Compound; Space group; System; Functional; Remark; log10 of the equilibrium concentration of dissolved He in atoms per host atom at 100 °C; log10 of the equilibrium concentration of dissolved He in atoms per host atom at 400 °C; log10 of the equilibrium concentration of dissolved He in atoms per host atom at 800 °C
RuAl; Pm-3m; interstitial He, under 1 bar of He, if no compound forms; RPBE on rescaled r²SCAN geometries; not checked against measurements; -70.1; -41.6; -28.3
W; Im-3m, #229; one helium atom captured by a single vacancy, vacancies in equilibrium, under 1 bar of He, if no compound forms; r²SCAN+rVV10 on rescaled r²SCAN geometries; not checked against measurements; -78.6; -46.3; -31.4